DFT results

We ran HSE06 on rhombohedral cadmium chromium tin oxide CdCr₂SnO₆ in R3 and found that its E_f is -1.8 eV per atom.

When AgAl3Bi2Se2 in P-4m2 is calculated with PBEsol+D3(BJ) (remark: doubtful: it includes the strain energy of another functional's geometry), the E_f is -0.1 eV per atom.

When trigonal bismuth gallium tungsten oxide BiGaWO₆ in P312 is calculated with GGA-PBEsol (remark: doubtful: two programs disagree under PBEsol), the E_f is -1.9 eV per atom.

When trigonal ordered HgSe₀.₈Te₀.₂ in P3m1 is calculated with GGA-PBEsol, the E_f is -0.2 eV per atom.

We ran RPA@PBEsol on rhombohedral intermetallic NbTaCo₃Ir in R3m (remark: doubtful: it includes the strain energy of another functional's geometry) and found that its E_f is -0.2 eV per atom.

When Sn2BiSbTe5 in Cmc21 is calculated with r²SCAN, the E_f is -0.1 eV per atom.

We ran WC on tetragonal intermetallic Ti₃NbCu₂ in P4/mmm and found that its E_f is 0.0 eV per atom.

We ran HSE06 on CrAgTe4 in P2/m (remark: doubtful: it includes the strain energy of another functional's geometry) and found that its E_f is -0.2 eV per atom.

We ran rev-vdW-DF2 on orthorhombic Cr₂Te₂BrI in Pmm2 (spin-polarized, FM) and found that its E_f is -0.4 eV per atom.

When V4AuAlC2 in P-6m2 is calculated with MACE-MPA-0 (machine-learned potential), the E_f is -0.5 eV per atom.

When NbIr2Cu3Al2 in P3m1 is calculated with GGA-PBEsol, the E_f is -0.2 eV per atom.

We ran HSE06 on Ti2V4MoWSi4 in Cm and found that its E_f is -0.3 eV per atom.

When monoclinic ordered TaSe₀.₇₅S₁.₂₅ in Cm (Cm site ordering, fraction of unlike pairs = 58%) is calculated with LDA (remark: doubtful: it includes the strain energy of another functional's geometry), the E_f is -1.1 eV per atom.

We ran r²SCAN on Hg3Mg5S7Se in P3m1 and found that its E_f is -1.1 eV per atom.

When orthorhombic Cs₃RbOBr₂ in Immm is calculated with LDA, the E_f is -1.7 eV per atom.

When monoclinic Mn₄HgS₄Te in Cm is calculated with r²SCAN, the E_f is -0.8 eV per atom.

We ran r²SCAN on monoclinic Cu₂CaSiSSe₃ in Cm and found that its E_f is -0.9 eV per atom.

When orthorhombic Na₂CdSiSeS₃ in Cmc2₁ is calculated with GGA-PBEsol, the E_f is -0.9 eV per atom.

When tetragonal ordered CaIn₀.₈Al₀.₂ in P4/mmm is calculated with LDA (remark: doubtful: it includes the strain energy of another functional's geometry), the E_f is -0.5 eV per atom.

When orthorhombic intermetallic LaYMnRh₂ in Pmmm is calculated with GGA-PBEsol, the E_f is -0.5 eV per atom.

We ran r2SCAN+rVV10 on wolframite-type MgMoO₄ (remark: doubtful: it includes the strain energy of another functional's geometry) and found that its E_f is -2.6 eV per atom. When MgMoO4 (C2/m) is measured, the formation enthalpy is -1400.1 kJ/mol (298 K).

We ran r²SCAN on orthorhombic intermetallic IrRh₃Al₁₂ in Imm2 and found that its E_f is -0.7 eV per atom.

We ran PET-OMAD-S (machine-learned potential) on tetragonal potassium thallium scandium chloride K₂TlScCl₆ in P4/mmm and found that its E_f is -1.7 eV per atom.

When tetragonal barium cadmium oxide BaCdO₂ in P4/mmm is calculated with MACE-MPA-0 (machine-learned potential), the E_f is -1.7 eV per atom.